DFT results

Task: estimate the DD-PBE0 on HSE06 geometries result for the oxygen self-interstitial neighboring hafnium at the lanthanum position in hexagonal lanthanum oxide (charge +2, spin 1/2, about C1 symmetry, nucleus: La with 7 O at 2.35 to 2.75 Å, 2.75 Å from the atom with the most spin) (remark: the isotropic part lacks core polarization).
Answer: isotropic ¹³⁹La hyperfine coupling a -23.8 MHz and axial ¹³⁹La hyperfine coupling b (A∥ = a + 2b) -1.43 MHz